First-principles data

Within DFT (LDA), tetragonal HfZrSe<sub>4</sub> [#125] is found to have a mean atomic volume of 22.9 Å^3/atom.